DFT results

RhIrPt2 (Pmm2) | r2SCAN | states at Fermi level with spin-orbit coupling: 1.27 per eV per atom | cohesive energy with spin-orbit coupling: 5.48 eV/atom
Pd6AuIn (#187) | r2SCAN | states at Fermi level with spin-orbit coupling: 1.05 per eV per atom
RbAu2In2 (#12) | r2SCAN | states at Fermi level with spin-orbit coupling: 0.33 per eV per atom
Ca2Au5Ga3 (#36) | r2SCAN | states at Fermi level with spin-orbit coupling: 0.37 per eV per atom
Sr3CaSb2 (Immm) | r2SCAN+rVV10 | states at Fermi level with spin-orbit coupling: 0.21 per eV per atom
Hf2Zr8MnSb5 (#97) | r2SCAN | states at Fermi level with spin-orbit coupling: 0.68 per eV per atom
IrGaAl2 (#63) | r2SCAN | states at Fermi level with spin-orbit coupling: 0.31 per eV per atom
La8Rh5Ir (#82) | r2SCAN | states at Fermi level with spin-orbit coupling: 0.69 per eV per atom | cohesive energy with spin-orbit coupling: 5.27 eV/atom
Pd8Bi2Sb (#71) | r2SCAN | states at Fermi level with spin-orbit coupling: 0.41 per eV per atom
Ta2Cr4Zn3C3 (#15) | r2SCAN | states at Fermi level with spin-orbit coupling: 0.24 per eV per atom | cohesive energy with spin-orbit coupling: 4.89 eV/atom
La5AuGa4Al15 (#107) | r2SCAN | states at Fermi level with spin-orbit coupling: 0.54 per eV per atom
Ba2RhPt3As4 (P-4m2) | r2SCAN | states at Fermi level with spin-orbit coupling: 0.54 per eV per atom
Sr8Pd2Pt (C2/m) | r2SCAN | states at Fermi level with spin-orbit coupling: 0.49 per eV per atom
ScIr6Al5 (#71) | r2SCAN | states at Fermi level with spin-orbit coupling: 0.16 per eV per atom | cohesive energy with spin-orbit coupling: 6.05 eV/atom
TlBaFe2Cl8 (#12) | r2SCAN+U+rVV10 | states at Fermi level with spin-orbit coupling: 0.71 per eV per atom
Fe4CoIr (C2/m) | r2SCAN | states at Fermi level with spin-orbit coupling: 0.46 per eV per atom | cohesive energy with spin-orbit coupling: 5.07 eV/atom